{"formula": "InSb", "sg": "P4/mmm", "case": "started as P4/mmm", "xc": "r2SCAN meta-GGA", "formation energy from the elements [eV atom⁻¹]": 0.1, "measured": "InSb (F-43m): formation enthalpy -30.5 kJ/mol, or -0.158 eV/atom (298.15 K)"}
{"formula": "K2TaSbO6", "sg": "P4/mmm, tetragonal", "xc": "DFT (PBE)", "formation energy from the elements [eV atom⁻¹]": -2.1}
{"formula": "HfTiNbVN4", "sg": "P2/m", "xc": "PET-OMat-S (machine-learned potential)", "formation energy from the elements [eV atom⁻¹]": -1.4}
{"formula": "LiRuIn2", "sg": "Fm-3m, cubic", "xc": "r2SCAN meta-GGA", "remark": "doubtful: it includes the strain energy of another functional's geometry", "formation energy from the elements [eV atom⁻¹]": -0.2}
{"formula": "Nb4Ni3P8", "sg": "P-4m2, tetragonal", "xc": "PET-OMat-S (machine-learned potential)", "formation energy from the elements [eV atom⁻¹]": -0.6}
{"formula": "Fe2CoMnB4", "sg": "Pm, monoclinic", "xc": "PET-OMat-S (machine-learned potential)", "formation energy from the elements [eV atom⁻¹]": -0.4}
{"formula": "Ti2Cr2FeSb2", "sg": "I4/m", "xc": "DFT (PBE)", "formation energy from the elements [eV atom⁻¹]": -0.1}
{"formula": "NbPI", "sg": "P-6m2", "xc": "r2SCAN meta-GGA", "remark": "doubtful: it includes the strain energy of another functional's geometry", "formation energy from the elements [eV atom⁻¹]": -0.2}
{"formula": "AsTaO4", "sg": "Cmmm", "xc": "DFT (PBEsol)", "formation energy from the elements [eV atom⁻¹]": -2.0}
{"formula": "ordered TiGe0.25Si1.75", "sg": "C2, monoclinic", "xc": "DFT (PBEsol)", "formation energy from the elements [eV atom⁻¹]": -0.6}
{"formula": "vanadium pentoxide", "sg": "Pbam, orthorhombic", "xc": "DFT (PBE)", "formation energy from the elements [eV atom⁻¹]": -2.3, "measured": "V2O5 (Pmmn): formation enthalpy -373 kcal/mol (298 K)"}
{"formula": "ilmenite-type magnesium metagermanate", "xc": "DFT (PBE)", "formation energy from the elements [eV atom⁻¹]": -2.1, "measured": "MgGeO3 (phase not stated): formation enthalpy -1208.3 kJ/mol, or -2.5046 eV/atom (298 K)"}
{"formula": "niobium pentoxide", "sg": "Pbam, orthorhombic", "xc": "DFT (PBE)", "formation energy from the elements [eV atom⁻¹]": -2.6, "measured": "Nb2O5 (phase not stated): formation enthalpy -1940 kJ/mol (298 K)"}
{"formula": "CuTi4AlSe8", "sg": "F-43m, cubic", "xc": "DFT (PBE)", "formation energy from the elements [eV atom⁻¹]": -1.0}
{"formula": "V2S3Se", "sg": "P-6m2", "case": "P-6m2 order with 20% unlike pairs", "xc": "PBE+D3(BJ)", "formation energy from the elements [eV atom⁻¹]": -0.9}
{"formula": "ordered Ta0.5Nb0.5N", "sg": "P-6, hexagonal", "xc": "DFT (PBEsol)", "formation energy from the elements [eV atom⁻¹]": -1.3}